ZrCu2Se3 (C2/m, monoclinic) by AMSET without the carriers' screening of phonons (r²SCAN's bands fitted to HSE06's, with spin-orbit coupling) => mobility of electrons at 600 K by AMSET 23 cm²/(V s), peak power factor with electrons at 600 K by AMSET 13.0 μW/(cm K²), Seebeck coefficient with 10¹⁹ electrons per cm³ at 600 K by AMSET -390 μV/K, peak figure of merit with electrons at 600 K for an assumed lattice 0.54, mobility of electrons at 600 K by AMSET along the second-best axis 15 cm²/(V s), rate at which polar phonons scatter electrons in the pure crystal at 600 K 98.3 per ps
MgCu2SiTe4 (I-42m, tetragonal) by AMSET without the carriers' screening of phonons (r²SCAN's bands fitted to HSE06's, with spin-orbit coupling) => mobility of electrons at 600 K by AMSET 85 cm²/(V s), peak power factor with electrons at 600 K by AMSET 13.9 μW/(cm K²), Seebeck coefficient with 10¹⁹ electrons per cm³ at 600 K by AMSET -325 μV/K, peak figure of merit with electrons at 600 K for an assumed lattice 0.64, mobility of electrons at 600 K by AMSET along the second-best axis 94 cm²/(V s), rate at which polar phonons scatter electrons in the pure crystal at 600 K 39.6 per ps
Tl2Li2GeTe4 (Ibam, orthorhombic), temperature: 600, bands: hse06, carriers: electrons, doping: 19 by AMSET without the carriers' screening of phonons (r²SCAN's bands fitted to HSE06's, with spin-orbit coupling) => mobility of electrons at 600 K by AMSET 14 cm²/(V s), mobility of electrons at 600 K by AMSET along the second-best axis 14 cm²/(V s), share of polar phonons in the pure crystal's scattering of electrons at 600 K 99 %, rate at which polar phonons scatter electrons in the pure crystal at 600 K 270.4 per ps, mobility with 10¹⁹ electrons per cm³ at 600 K by AMSET 14 cm²/(V s), conductivity with 10¹⁹ electrons per cm³ at 600 K by AMSET 22 S/cm
SrGa2As2 (P2/m) by AMSET without the carriers' screening of phonons (r²SCAN's bands fitted to HSE06's, with spin-orbit coupling) => mobility of electrons at 600 K by AMSET 181 cm²/(V s), peak power factor with electrons at 600 K by AMSET 21.2 μW/(cm K²), Seebeck coefficient with 10¹⁹ electrons per cm³ at 600 K by AMSET -219 μV/K, peak figure of merit with electrons at 600 K for an assumed lattice 0.46, mobility of electrons at 600 K by AMSET along the second-best axis 168 cm²/(V s), rate at which polar phonons scatter electrons in the pure crystal at 600 K 45.4 per ps